With r2SCAN, we obtain for Al9Nb3Ti4 (space group P4/mmm) a CIELAB lightness of 78, a CIELAB a* of 0.00, a CIE 1976 b* coordinate of 2 and a colour coordinate C* (CIELAB) of 2.